1. Y5CsS8 (space group C2/m): r2SCAN minimum first-shell distance around Cs 3.686 Å, first-shell Cs bond distance (max.) 4.163 Å
2. CsKAu2Cl8 (space group C2): HSE06 minimum first-shell distance around Cs 3.637 Å, first-shell Cs bond distance (max.) 3.753 Å